- monoclinic ZrO2(010) between TiN(001) electrodes with 5.5 more O per nm², Zr atom (bonded to 7 O at 2.12 to 2.38 Å; 3.3 Å into the monoclinic ZrO2(010) from the electrode's outer plane) in a stack: r²SCAN ΔSCF (remark: atoms' shifts narrowly missed their lab check; one small model of the interface; a final state screened by an electron from the metal, up to 1 eV under the poorly screened one; the oxide's binding energies are probably too high) Fermi-referenced Zr 3d binding energy of the solid minus the vacuum-referenced value for ZrF4 gas -8.92 eV